Q: What does r²SCAN give for the (100) surface of InNbO3 in P1?
A: The surface energy is 0.64 J/m2.

Task: estimate the r²SCAN result for a (001)-oriented surface of LiBa₇W₈O₃₂ in I4̄.
Answer: surface energy 0.35 J/m2